DFT results

r2SCAN run on copper (Cu) in Fm-3m, (111) cleavage through a layer of substitutional Se on Cu sites, 4.52 Se per nm² or 1 per 4 primitive cells of the plane, neutral cell, cut between atomic planes 2.06 Å apart finished: decohesion energy without relaxation at a separation of 0.25 Å beyond the equilibrium interplanar spacing = 0.167 J/m^2, decohesion energy without relaxation at a separation of 0.45 Å beyond the equilibrium interplanar spacing = 0.436 J/m^2, decohesion energy without relaxation at a separation of 0.65 Å beyond the equilibrium interplanar spacing = 0.714 J/m^2, decohesion energy without relaxation at a separation of 0.9 Å beyond the equilibrium interplanar spacing = 1.024 J/m^2, decohesion energy without relaxation at a separation of 1.4 Å beyond the equilibrium interplanar spacing = 1.462 J/m^2, decohesion energy without relaxation at a separation of 2.2 Å beyond the equilibrium interplanar spacing = 1.802 J/m^2
r2SCAN run on WSi2 in I4/mmm, cleavage on the (112) plane, C11b structure, cut between atomic planes 0.67 Å apart, with Si outermost on both sides finished: decohesion energy without relaxation at a separation of 1.05 Å beyond the equilibrium interplanar spacing = 3.815 J/m^2, decohesion energy without relaxation at a separation of 1.4 Å beyond the equilibrium interplanar spacing = 4.798 J/m^2, decohesion energy without relaxation at a separation of 1.9 Å beyond the equilibrium interplanar spacing = 5.437 J/m^2, decohesion energy without relaxation at a separation of 2.6 Å beyond the equilibrium interplanar spacing = 5.728 J/m^2, decohesion energy without relaxation at a separation of 3.6 Å beyond the equilibrium interplanar spacing = 5.865 J/m^2, decohesion energy for complete rigid separation = 5.928 J/m^2
r2SCAN run on bismuth (Bi) in R-3m, decohesion between adjacent (01-12) planes, A7 structure, cut between atomic planes 3.07 Å apart finished: decohesion energy without relaxation at a separation of 1.05 Å beyond the equilibrium interplanar spacing = 0.560 J/m^2, decohesion energy without relaxation at a separation of 1.4 Å beyond the equilibrium interplanar spacing = 0.705 J/m^2, decohesion energy without relaxation at a separation of 1.9 Å beyond the equilibrium interplanar spacing = 0.827 J/m^2, decohesion energy without relaxation at a separation of 2.6 Å beyond the equilibrium interplanar spacing = 0.900 J/m^2, decohesion energy without relaxation at a separation of 3.6 Å beyond the equilibrium interplanar spacing = 0.928 J/m^2, decohesion energy for complete rigid separation = 0.935 J/m^2
r2SCAN run on NiSi2 in Fm-3m, cleavage on the (110) plane, fluorite-type structure, cut between atomic planes 1.90 Å apart, with Ni and Si outermost on both sides finished: decohesion energy without relaxation at a separation of 0.15 Å beyond the equilibrium interplanar spacing = 0.122 J/m^2, decohesion energy without relaxation at a separation of 0.3 Å beyond the equilibrium interplanar spacing = 0.412 J/m^2, decohesion energy without relaxation at a separation of 0.45 Å beyond the equilibrium interplanar spacing = 0.764 J/m^2, decohesion energy without relaxation at a separation of 0.6 Å beyond the equilibrium interplanar spacing = 1.114 J/m^2, decohesion energy without relaxation at a separation of 0.8 Å beyond the equilibrium interplanar spacing = 1.515 J/m^2, decohesion energy without relaxation at a separation of 1.05 Å beyond the equilibrium interplanar spacing = 1.893 J/m^2
r2SCAN run on cobalt aluminide (CoAl) in Pm-3m, decohesion between adjacent (111) planes, cut between atomic planes 0.81 Å apart, with Al outermost on one side and Co on the other (remark: r2SCAN probably overstates the clean faces' magnetism) finished: decohesion energy without relaxation at a separation of 0.15 Å beyond the equilibrium interplanar spacing = 0.169 J/m^2, decohesion energy without relaxation at a separation of 0.3 Å beyond the equilibrium interplanar spacing = 0.580 J/m^2, decohesion energy without relaxation at a separation of 0.45 Å beyond the equilibrium interplanar spacing = 0.995 J/m^2, decohesion energy without relaxation at a separation of 0.6 Å beyond the equilibrium interplanar spacing = 1.513 J/m^2, decohesion energy without relaxation at a separation of 0.8 Å beyond the equilibrium interplanar spacing = 2.193 J/m^2, decohesion energy without relaxation at a separation of 1.05 Å beyond the equilibrium interplanar spacing = 2.960 J/m^2
r2SCAN run on Si in Fd-3m, cleavage through a sheet of interstitial He in the (111) plane, 1.95 He per nm² or 1 per 4 primitive cells of the plane, neutral cell, cut between atomic planes 2.36 Å apart finished: decohesion energy without relaxation at a separation of 0.25 Å beyond the equilibrium interplanar spacing = 0.237 J/m^2, decohesion energy without relaxation at a separation of 0.45 Å beyond the equilibrium interplanar spacing = 0.612 J/m^2, decohesion energy without relaxation at a separation of 0.61 Å beyond the equilibrium interplanar spacing = 0.949 J/m^2, decohesion energy without relaxation at a separation of 0.65 Å beyond the equilibrium interplanar spacing = 1.034 J/m^2, decohesion energy without relaxation at a separation of 0.9 Å beyond the equilibrium interplanar spacing = 1.549 J/m^2, decohesion energy without relaxation at a separation of 1.4 Å beyond the equilibrium interplanar spacing = 2.397 J/m^2
r2SCAN run on alumina (Al2O3) in R-3c, decohesion between adjacent (0001) planes, corundum-type structure, cut between atomic planes 0.48 Å apart, with Al outermost on both sides finished: decohesion energy without relaxation at a separation of 0.15 Å beyond the equilibrium interplanar spacing = 0.248 J/m^2, decohesion energy without relaxation at a separation of 0.3 Å beyond the equilibrium interplanar spacing = 0.843 J/m^2, decohesion energy without relaxation at a separation of 0.45 Å beyond the equilibrium interplanar spacing = 1.611 J/m^2, decohesion energy without relaxation at a separation of 0.54 Å beyond the equilibrium interplanar spacing = 2.104 J/m^2, decohesion energy without relaxation at a separation of 0.6 Å beyond the equilibrium interplanar spacing = 2.433 J/m^2, decohesion energy without relaxation at a separation of 0.8 Å beyond the equilibrium interplanar spacing = 3.492 J/m^2
r2SCAN run on aluminum nitride (AlN) in P6_3mc, cleavage along a (10-10) plane decorated with H interstitials, wurtzite structure, 6.47 H per nm² or 1 per primitive cell of the plane, neutral cell, cut between atomic planes 1.79 Å apart, with Al and N outermost on both sides finished: decohesion energy without relaxation at a separation of 0.25 Å beyond the equilibrium interplanar spacing = 0.507 J/m^2, decohesion energy without relaxation at a separation of 0.45 Å beyond the equilibrium interplanar spacing = 1.237 J/m^2, decohesion energy without relaxation at a separation of 0.65 Å beyond the equilibrium interplanar spacing = 1.979 J/m^2, decohesion energy without relaxation at a separation of 0.9 Å beyond the equilibrium interplanar spacing = 2.781 J/m^2, decohesion energy without relaxation at a separation of 1.4 Å beyond the equilibrium interplanar spacing = 3.846 J/m^2, decohesion energy without relaxation at a separation of 2.2 Å beyond the equilibrium interplanar spacing = 4.528 J/m^2
r2SCAN run on aluminum (Al) in Fm-3m, decohesion between adjacent (310) planes, cut between atomic planes 0.63 Å apart finished: decohesion energy without relaxation at a separation of 0.15 Å beyond the equilibrium interplanar spacing = 0.064 J/m^2, decohesion energy without relaxation at a separation of 0.3 Å beyond the equilibrium interplanar spacing = 0.217 J/m^2, decohesion energy without relaxation at a separation of 0.45 Å beyond the equilibrium interplanar spacing = 0.420 J/m^2, decohesion energy without relaxation at a separation of 0.6 Å beyond the equilibrium interplanar spacing = 0.644 J/m^2, decohesion energy without relaxation at a separation of 0.8 Å beyond the equilibrium interplanar spacing = 0.938 J/m^2, decohesion energy without relaxation at a separation of 1.05 Å beyond the equilibrium interplanar spacing = 1.253 J/m^2
r2SCAN run on sodium chloride (NaCl) in Fm-3m, decohesion between adjacent (100) planes, cut between atomic planes 2.80 Å apart, with Na and Cl outermost on both sides finished: decohesion energy without relaxation at a separation of 0.15 Å beyond the equilibrium interplanar spacing = 0.020 J/m^2, decohesion energy without relaxation at a separation of 0.3 Å beyond the equilibrium interplanar spacing = 0.062 J/m^2, decohesion energy without relaxation at a separation of 0.45 Å beyond the equilibrium interplanar spacing = 0.111 J/m^2, decohesion energy without relaxation at a separation of 0.6 Å beyond the equilibrium interplanar spacing = 0.161 J/m^2, decohesion energy without relaxation at a separation of 0.8 Å beyond the equilibrium interplanar spacing = 0.220 J/m^2, decohesion energy without relaxation at a separation of 1.05 Å beyond the equilibrium interplanar spacing = 0.279 J/m^2
PBEsol run on cobalt (Co) in P6_3/mmc, decohesion between adjacent (10-10) planes, cut between atomic planes 1.42 Å apart finished: decohesion energy without relaxation at a separation of 0.15 Å beyond the equilibrium interplanar spacing = 0.180 J/m^2, decohesion energy without relaxation at a separation of 0.3 Å beyond the equilibrium interplanar spacing = 0.604 J/m^2, decohesion energy without relaxation at a separation of 0.45 Å beyond the equilibrium interplanar spacing = 1.141 J/m^2, decohesion energy without relaxation at a separation of 0.52 Å beyond the equilibrium interplanar spacing = 1.406 J/m^2, decohesion energy without relaxation at a separation of 0.6 Å beyond the equilibrium interplanar spacing = 1.708 J/m^2, decohesion energy without relaxation at a separation of 0.8 Å beyond the equilibrium interplanar spacing = 2.424 J/m^2
r2SCAN run on Ru in P63/mmc, cleavage on the (10-11) plane, cut between atomic planes 1.71 Å apart finished: decohesion energy without relaxation at a separation of 1.05 Å beyond the equilibrium interplanar spacing = 3.867 J/m^2, decohesion energy without relaxation at a separation of 1.4 Å beyond the equilibrium interplanar spacing = 4.857 J/m^2, decohesion energy without relaxation at a separation of 1.9 Å beyond the equilibrium interplanar spacing = 5.714 J/m^2, decohesion energy without relaxation at a separation of 2.6 Å beyond the equilibrium interplanar spacing = 6.265 J/m^2, decohesion energy without relaxation at a separation of 3.6 Å beyond the equilibrium interplanar spacing = 6.510 J/m^2, decohesion energy for complete rigid separation = 6.578 J/m^2
r2SCAN run on zinc selenide (ZnSe) in F-43m, decohesion between adjacent (110) planes, cut between atomic planes 2.00 Å apart, with Zn and Se outermost on both sides finished: decohesion energy without relaxation at a separation of 1.4 Å beyond the equilibrium interplanar spacing = 1.192 J/m^2, decohesion energy without relaxation at a separation of 1.9 Å beyond the equilibrium interplanar spacing = 1.396 J/m^2, decohesion energy without relaxation at a separation of 2.6 Å beyond the equilibrium interplanar spacing = 1.521 J/m^2, decohesion energy without relaxation at a separation of 3.6 Å beyond the equilibrium interplanar spacing = 1.576 J/m^2, decohesion energy for complete rigid separation = 1.592 J/m^2
r2SCAN run on niobium carbide (NbC) in Fm-3m, decohesion between adjacent (211) planes, a cut that shares one atomic plane's atoms between the two sides, with C outermost on one side and Nb on the other (remark: r2SCAN probably overstates the clean faces' magnetism; this cut was chosen for its relaxed work, and a flat one may break fewer bonds) finished: decohesion energy without relaxation at a separation of 0.15 Å beyond the equilibrium interplanar spacing = 0.213 J/m^2, decohesion energy without relaxation at a separation of 0.3 Å beyond the equilibrium interplanar spacing = 0.744 J/m^2, decohesion energy without relaxation at a separation of 0.45 Å beyond the equilibrium interplanar spacing = 1.455 J/m^2, decohesion energy without relaxation at a separation of 0.6 Å beyond the equilibrium interplanar spacing = 2.245 J/m^2, decohesion energy without relaxation at a separation of 0.8 Å beyond the equilibrium interplanar spacing = 3.303 J/m^2, decohesion energy without relaxation at a separation of 1.05 Å beyond the equilibrium interplanar spacing = 4.501 J/m^2
r2SCAN run on platinum (Pt) in Fm-3m, (111) cleavage through a layer of substitutional Cu on Pt sites, 3.72 Cu per nm² or 1 per 4 primitive cells of the plane, neutral cell, cut between atomic planes 2.27 Å apart (remark: a lower, probably false magnetic state was set aside) finished: decohesion energy for complete rigid separation = 3.678 J/m^2
r2SCAN run on strontium titanate (SrTiO3) in Pm-3m, decohesion between adjacent (100) planes, cubic perovskite structure, cut between atomic planes 1.95 Å apart, with Sr and O outermost on one side and Ti and O on the other (remark: in r2SCAN the structure is unstable, or nearly so, even before it's strained; may depend on the slab's thickness) finished: decohesion energy for complete rigid separation = 2.846 J/m^2
r2SCAN run on gallium nitride (GaN) in P6_3mc, decohesion between adjacent (11-20) planes, wurtzite structure, cut between atomic planes 1.59 Å apart, with Ga and N outermost on both sides finished: decohesion energy without relaxation at a separation of 1.05 Å beyond the equilibrium interplanar spacing = 3.178 J/m^2, decohesion energy without relaxation at a separation of 1.4 Å beyond the equilibrium interplanar spacing = 3.870 J/m^2, decohesion energy without relaxation at a separation of 1.9 Å beyond the equilibrium interplanar spacing = 4.383 J/m^2, decohesion energy without relaxation at a separation of 2.6 Å beyond the equilibrium interplanar spacing = 4.667 J/m^2, decohesion energy without relaxation at a separation of 3.6 Å beyond the equilibrium interplanar spacing = 4.782 J/m^2, decohesion energy for complete rigid separation = 4.809 J/m^2
PBEsol run on Fe in Im-3m, cleavage on the (110) plane, cut between atomic planes 1.97 Å apart finished: decohesion energy without relaxation at a separation of 0.15 Å beyond the equilibrium interplanar spacing = 0.178 J/m^2, decohesion energy without relaxation at a separation of 0.3 Å beyond the equilibrium interplanar spacing = 0.599 J/m^2, decohesion energy without relaxation at a separation of 0.45 Å beyond the equilibrium interplanar spacing = 1.153 J/m^2, decohesion energy without relaxation at a separation of 0.6 Å beyond the equilibrium interplanar spacing = 1.753 J/m^2, decohesion energy without relaxation at a separation of 0.8 Å beyond the equilibrium interplanar spacing = 2.534 J/m^2, decohesion energy without relaxation at a separation of 1.05 Å beyond the equilibrium interplanar spacing = 3.381 J/m^2
r2SCAN run on barium fluoride (BaF2) in Fm-3m, decohesion between adjacent (111) planes, fluorite-type structure, cut between atomic planes 1.79 Å apart, with F outermost on both sides finished: decohesion energy without relaxation at a separation of 0.15 Å beyond the equilibrium interplanar spacing = 0.035 J/m^2, decohesion energy without relaxation at a separation of 0.3 Å beyond the equilibrium interplanar spacing = 0.110 J/m^2, decohesion energy without relaxation at a separation of 0.45 Å beyond the equilibrium interplanar spacing = 0.200 J/m^2, decohesion energy without relaxation at a separation of 0.6 Å beyond the equilibrium interplanar spacing = 0.287 J/m^2, decohesion energy without relaxation at a separation of 0.8 Å beyond the equilibrium interplanar spacing = 0.391 J/m^2, decohesion energy without relaxation at a separation of 1.05 Å beyond the equilibrium interplanar spacing = 0.493 J/m^2
r2SCAN run on rhodium aluminide (RhAl) in Pm-3m, decohesion between adjacent (111) planes, cut between atomic planes 0.86 Å apart, with Al outermost on one side and Rh on the other finished: decohesion energy without relaxation at a separation of 1.4 Å beyond the equilibrium interplanar spacing = 3.473 J/m^2, decohesion energy without relaxation at a separation of 1.9 Å beyond the equilibrium interplanar spacing = 4.292 J/m^2, decohesion energy without relaxation at a separation of 2.6 Å beyond the equilibrium interplanar spacing = 4.863 J/m^2, decohesion energy without relaxation at a separation of 3.6 Å beyond the equilibrium interplanar spacing = 5.155 J/m^2, decohesion energy for complete rigid separation = 5.254 J/m^2
r2SCAN run on magnesium oxide (MgO) in Fm-3m, decohesion between adjacent (311) planes, cut between atomic planes 0.63 Å apart, with O outermost on one side and Mg on the other finished: decohesion energy without relaxation at a separation of 0.15 Å beyond the equilibrium interplanar spacing = 0.170 J/m^2, decohesion energy without relaxation at a separation of 0.3 Å beyond the equilibrium interplanar spacing = 0.576 J/m^2, decohesion energy without relaxation at a separation of 0.45 Å beyond the equilibrium interplanar spacing = 1.111 J/m^2, decohesion energy without relaxation at a separation of 0.6 Å beyond the equilibrium interplanar spacing = 1.713 J/m^2, decohesion energy without relaxation at a separation of 0.8 Å beyond the equilibrium interplanar spacing = 2.554 J/m^2, decohesion energy without relaxation at a separation of 1.05 Å beyond the equilibrium interplanar spacing = 3.596 J/m^2
r2SCAN run on gold (Au) in Fm-3m, decohesion between adjacent (111) planes, cut between atomic planes 2.38 Å apart finished: decohesion energy without relaxation at a separation of 0.15 Å beyond the equilibrium interplanar spacing = 0.074 J/m^2, decohesion energy without relaxation at a separation of 0.3 Å beyond the equilibrium interplanar spacing = 0.232 J/m^2, decohesion energy without relaxation at a separation of 0.45 Å beyond the equilibrium interplanar spacing = 0.421 J/m^2, decohesion energy without relaxation at a separation of 0.6 Å beyond the equilibrium interplanar spacing = 0.610 J/m^2, decohesion energy without relaxation at a separation of 0.8 Å beyond the equilibrium interplanar spacing = 0.840 J/m^2, decohesion energy without relaxation at a separation of 1.05 Å beyond the equilibrium interplanar spacing = 1.079 J/m^2
r2SCAN run on silver (Ag) in Fm-3m, decohesion between adjacent (111) planes, cut between atomic planes 2.37 Å apart finished: decohesion energy without relaxation at a separation of 0.15 Å beyond the equilibrium interplanar spacing = 0.061 J/m^2, decohesion energy without relaxation at a separation of 0.3 Å beyond the equilibrium interplanar spacing = 0.199 J/m^2, decohesion energy without relaxation at a separation of 0.45 Å beyond the equilibrium interplanar spacing = 0.373 J/m^2, decohesion energy without relaxation at a separation of 0.51 Å beyond the equilibrium interplanar spacing = 0.445 J/m^2, decohesion energy without relaxation at a separation of 0.6 Å beyond the equilibrium interplanar spacing = 0.553 J/m^2, decohesion energy without relaxation at a separation of 0.8 Å beyond the equilibrium interplanar spacing = 0.781 J/m^2
r2SCAN run on calcium fluoride (CaF2) in Fm-3m, decohesion between adjacent (211) planes, fluorite-type structure, cut between atomic planes 1.11 Å apart, with Ca and F outermost on both sides finished: decohesion energy without relaxation at a separation of 0.15 Å beyond the equilibrium interplanar spacing = 0.064 J/m^2, decohesion energy without relaxation at a separation of 0.3 Å beyond the equilibrium interplanar spacing = 0.217 J/m^2, decohesion energy without relaxation at a separation of 0.45 Å beyond the equilibrium interplanar spacing = 0.413 J/m^2, decohesion energy without relaxation at a separation of 0.6 Å beyond the equilibrium interplanar spacing = 0.629 J/m^2, decohesion energy without relaxation at a separation of 0.8 Å beyond the equilibrium interplanar spacing = 0.917 J/m^2, decohesion energy without relaxation at a separation of 1.05 Å beyond the equilibrium interplanar spacing = 1.254 J/m^2